Computed values

SrLa₄ intermetallic in I4/mmm | PET-OMat-S (machine-learned potential) | formation energy per atom 0.1 eV per atom
AuPS₂ in Pm | LDA | formation energy per atom -0.2 eV per atom
Zr₄CoGa intermetallic in P4/mcc | r²SCAN | formation energy per atom -0.3 eV per atom
HfZrNi3 in Cmc21 | r²SCAN | formation energy per atom -0.4 eV per atom
yttrium silicide (Y₃Si) in Pnma | r²SCAN | formation energy per atom -0.5 eV per atom
LaYMg₂Cd₄ intermetallic in P4/mmm | GAM | formation energy per atom -0.2 eV per atom
lanthanum gallium boride (La₃GaB) in C2/m | TM (remark: doubtful: it includes the strain energy of another functional's geometry) | formation energy per atom -0.2 eV per atom
indium aluminum arsenide (In₂AlAs₃) in C2 | PBEsol | formation energy per atom -0.3 eV per atom
titanium niobium silicide (TiNbSi) in Ima2 | vdW-DF-cx (remark: doubtful: it includes the strain energy of another functional's geometry) | formation energy per atom -0.7 eV per atom
Y₃Au₂Ga intermetallic in P4/mmm | r2SCAN+SOC (remark: doubtful: it includes the strain energy of another functional's geometry) | formation energy per atom -0.9 eV per atom
CaMgCu in P-62m | r²SCAN | formation energy per atom -0.1 eV per atom
TiSTe in P2/m, 2D slab, 1 ML | r2SCAN+D3(BJ) | formation energy per atom -1.1 eV per atom
Y2ScInN4 in Pmm2 | r2SCAN+D3(BJ) | formation energy per atom -1.5 eV per atom
Pt₄Cu₃AgBi₈ intermetallic in P3̄m1 | PET-MAD-S 1.6 (machine-learned potential) | formation energy per atom -0.1 eV per atom
Ge₃O₄ in Pbam | PBEsol | formation energy per atom -1.4 eV per atom
SrMgCu2Zn2 in P-3m1 | r²SCAN | formation energy per atom -0.2 eV per atom
titanium molybdenum carbide (TiMoC₂) in R3̄m | r²SCAN | formation energy per atom -0.6 eV per atom
ZnAl intermetallic in P4/mmm | rev-vdW-DF2 (remark: doubtful: it includes the strain energy of another functional's geometry) | formation energy per atom 0.0 eV per atom
Zn5Se3Te2 in R3m | HSE06 | formation energy per atom -0.7 eV per atom
Pd₄Mg₃Al intermetallic in Im3̄m | PBEsol | formation energy per atom -0.8 eV per atom
Fr2NaTlF6 in Fm-3m | r²SCAN | formation energy per atom -2.7 eV per atom
NiSiSe in Pca2₁ | PET-OMat-S (machine-learned potential) | formation energy per atom -0.3 eV per atom
VMoSi in P-62m | MACE-MPA-0 (machine-learned potential) | formation energy per atom -0.4 eV per atom
CuNi₅Ag₆Al₄ intermetallic in Fmm2 | MACE-MPA-0 (machine-learned potential) | formation energy per atom -0.1 eV per atom
Ti₅Au₂Al intermetallic in I4/mmm | HSE06 (remark: doubtful: it includes the strain energy of another functional's geometry) | formation energy per atom -0.3 eV per atom
V₂RhGa intermetallic in I4/mmm | rev-vdW-DF2 (remark: doubtful: it includes the strain energy of another functional's geometry) | formation energy per atom -0.4 eV per atom
hafnium molybdenum nitride (HfMo₂N₃) in P6₃22 | PET-OMat-S (machine-learned potential) | formation energy per atom -0.8 eV per atom
LiGaS2 in I-42d | PET-MAD-S 1.6 (machine-learned potential) | formation energy per atom -1.2 eV per atom
calcium platinum silicide (CaPtSi) in P2₁3 | r2SCAN+D3(BJ)+SOC | formation energy per atom -1.0 eV per atom
Bi₂Sb₄Se₉ in P1̄ | r2SCAN+D3(BJ) | formation energy per atom -0.3 eV per atom
Sn₈As₆SeS in Immm | r²SCAN | formation energy per atom -0.1 eV per atom
WRh₃ intermetallic in P6₃/mmc | r2SCAN+SOC (remark: doubtful: it includes the strain energy of another functional's geometry) | formation energy per atom -0.3 eV per atom